Calculated properties

Crystal & Space group & System & Theory & Result \\
\hline
BaMnGaF7 & C2/c & - & r2SCAN+U & first-neighbor distance r(Ga–F) 1.87 angstrom; first-neighbor distance r(Mn–F) 2.08 angstrom; first-neighbor distance r(Ba–F) 2.69 angstrom \\
monoclinic LaNbO4 & - & T = 300 K & r2SCAN & lattice thermal conductivity κL 2.8 W/(m·K); isotopically pure κph 2.8 W/(m·K); lattice contribution to the thermal conductivity with 100 nm grains 2.4 W/(m·K); phononic thermal diffusivity 1.2 mm²/s; constant-volume heat capacity 2.31 MJ/(m³ K); heat-capacity-weighted mean anharmonic linewidth relative to frequency (%) 3.3 \\
monoclinic YO(OH) & - & hole-type charge carriers & HSE06 with spin–orbit coupling & S at carrier concentration 1e+18 cm⁻³ and T = 900 K 745 μV/K; S at carrier concentration 1e+19 cm⁻³ and T = 900 K 546 μV/K; S at carrier concentration 1e+20 cm⁻³ and T = 900 K 350 μV/K; S at carrier concentration 1e+21 cm⁻³ and T = 900 K 172 μV/K \\
LiGaO2 & Pna21 & - & r2SCAN & first-neighbor distance r(Ga–O) 1.84 angstrom; first-neighbor distance r(Li–O) 1.96 angstrom \\